Compound & Space group & Method & Optical-to-electrical conversion efficiency under 450 nm laser irradiation [%] & Fill factor (FF) under a 450 nm laser [%] & Short-circuit current density Jsc normalized to laser irradiance at 450 nm [mA/W] & Open-circuit voltage (VOC) at a laser wavelength of 450 nm [V] \\
\hline
SiAsS & P-1 & a photovoltaic cell's simulation (drift-diffusion, with HSE06's gap and AMSET on r2SCAN's bands) & 43.6 & 86 & 360 & 1.41 \\
Cd2SnGeP4 & I-4 & a photovoltaic cell's simulation (drift-diffusion, with HSE06's gap and AMSET on r2SCAN's bands) & 34.0 & 84 & 363 & 1.11 \\